Computed values

K2NaH2IO6·4H2O (space group P-1, #2) was studied in r2SCAN+rVV10, where its mean Bader basin volume (K) equals 19.5 Å³, its mean Bader basin volume (Na) equals 8.0 Å³, its mean Bader basin volume (H) equals 1.6 Å³, its mean Bader basin volume (I) equals 8.5 Å³ and its mean Bader basin volume (O) equals 16.7 Å³.
Pt4Pd5V (space group C2/m, #12) was studied in r²SCAN, where its mean Bader basin volume (V) equals 9.5 Å³, its mean Bader basin volume (Pd) equals 14.7 Å³ and its mean Bader basin volume (Pt) equals 16.4 Å³.
TlMnNpSe3 (space group P21/m) was studied in r2SCAN+rVV10, where its mean Bader basin volume (Tl) equals 31.2 Å³, its mean Bader basin volume (Mn) equals 13.9 Å³, its mean Bader basin volume (Np) equals 21.9 Å³ and its mean Bader basin volume (Se) equals 34.5 Å³.
Within r²SCAN, NpLa2N4 (space group Pbam, #55) is found to have a mean Bader basin volume (La) of 19.2 Å³, a mean Bader basin volume (Np) of 15.3 Å³ and a mean Bader basin volume (N) of 14.6 Å³.
Within r²SCAN, ZnNi3B (space group Pmma, #51) is found to have a mean Bader basin volume (Ni) of 10.5 Å³, a mean Bader basin volume (Zn) of 10.7 Å³ and a mean Bader basin volume (B) of 7.2 Å³.
PtPdIrRu (space group P4mm, #99) was studied in r²SCAN, where its mean Bader basin volume (Ru) equals 12.6 Å³, its mean Bader basin volume (Ir) equals 15.0 Å³, its mean Bader basin volume (Pd) equals 14.1 Å³ and its mean Bader basin volume (Pt) equals 16.1 Å³.
Within r²SCAN, InAu2Sr2 (space group P4/mbm, #127) is found to have a mean Bader basin volume (Sr) of 19.3 Å³, a mean Bader basin volume (Au) of 32.7 Å³ and a mean Bader basin volume (In) of 35.0 Å³.
InGa7Sn2 (space group Cmmm) was studied in r²SCAN, where its mean Bader basin volume (In) equals 23.9 Å³, its mean Bader basin volume (Ga) equals 20.1 Å³ and its mean Bader basin volume (Sn) equals 30.2 Å³.
Within r²SCAN, PdAgSe3 (space group C2/m, #12) is found to have a mean Bader basin volume (Ag) of 20.7 Å³, a mean Bader basin volume (Pd) of 16.8 Å³ and a mean Bader basin volume (Se) of 24.0 Å³.
AlRhCa2 (space group R3m, #160) was studied in r2SCAN+rVV10, where its mean Bader basin volume (Ca) equals 25.8 Å³, its mean Bader basin volume (Rh) equals 46.5 Å³ and its mean Bader basin volume (Al) equals 15.5 Å³.
CuRh6Fe5 (space group Cmmm, #65) was studied in r²SCAN, where its mean Bader basin volume (Fe) equals 10.2 Å³, its mean Bader basin volume (Rh) equals 16.3 Å³ and its mean Bader basin volume (Cu) equals 11.0 Å³.
Within r²SCAN, LiNaK2O2 (space group Ibam, #72) is found to have a mean Bader basin volume (K) of 18.7 Å³, a mean Bader basin volume (Na) of 7.8 Å³, a mean Bader basin volume (Li) of 3.2 Å³ and a mean Bader basin volume (O) of 19.5 Å³.
tavorite LiCoSO4F was studied in r2SCAN+U, where its mean Bader basin volume (Li) equals 3.3 Å³, its mean Bader basin volume (Co) equals 9.2 Å³, its mean Bader basin volume (S) equals 3.4 Å³, its mean Bader basin volume (O) equals 14.8 Å³ and its mean Bader basin volume (F) equals 13.6 Å³.
Within r²SCAN, Na2SnO3 (space group C2/c) is found to have a mean Bader basin volume (Na) of 7.9 Å³, a mean Bader basin volume (Sn) of 10.3 Å³ and a mean Bader basin volume (O) of 15.3 Å³.
Within r²SCAN, In3Nb2Zr4C3 (space group C2/c, #15) is found to have a mean Bader basin volume (Zr) of 14.2 Å³, a mean Bader basin volume (Nb) of 15.4 Å³, a mean Bader basin volume (In) of 26.8 Å³ and a mean Bader basin volume (C) of 13.6 Å³.
Within r²SCAN, PtRhSr2 (space group Amm2, #38) is found to have a mean Bader basin volume (Sr) of 21.4 Å³, a mean Bader basin volume (Rh) of 32.8 Å³ and a mean Bader basin volume (Pt) of 35.4 Å³.